Computed values

acetylacetonate release MoO(acac)* → MoO* + acac* on molybdenum (321) (acac: acetylacetonate) was studied in rev-vdW-DF2 (remark: this method missed its lab check; the barrier may be far too high, as the path may not begin at the reactant's lowest pose; no saddle, as the path falls straight to the products), where its energy of the proposed path's top above the adsorbed reactant equals 1.33 eV.

Within rev-vdW-DF2, the elementary step C₂H₂_ad → 2 CH_ad on Ir(111) with a C precoverage of 3.9 × 10¹⁴ atoms/cm² (1.03 nm² surface supercell) (remark: this method missed its lab check on clean surfaces' barriers; the search may have missed a lower arrangement of the layer; the barrier may be far too high, as the top wasn't joined to the reactant; no saddle, as the path falls straight to the products) is found to have an energy of the proposed path's top above the adsorbed reactant of 0.86 eV and an energy of the proposed path's top above the separately adsorbed products of 1.06 eV.

the formation of 2 O* from surface-bound O₂ on the (0001) facet of Ru with an adlayer of 2.5 acetylacetonate ligands per nm² (1.59 nm² cell, acac: acetylacetonate) was studied in RPBE//rev-vdW-DF2 (remark: an adsorbed state may be short-lived; the barrier may be far too high, as the top wasn't joined to the reactant; no saddle, as the path falls straight to the products; the top lies below the separated reactants or products), where its energy of the proposed path's top above the adsorbed reactant equals -0.12 eV.

the reaction Rh(CH2CHCH2)(CH2CHCH)* → Rh(CH2CHCH2)* + CH2CHCH* on Al/Rh-terminated RhAl(110) was studied in RPBE//rev-vdW-DF2 (remark: no saddle, as the path falls straight to the products), where its energy of the proposed path's top above the adsorbed reactant equals 1.01 eV.

Within rev-vdW-DF2, the dissociation of SiHI* into SiI* and H* on Si-terminated hexagonal MoSi₂(10-11) (remark: this method missed its lab check; the surface itself rearranges; no saddle was found on the path) is found to have an energy of the proposed path's top above the adsorbed reactant of 0.12 eV.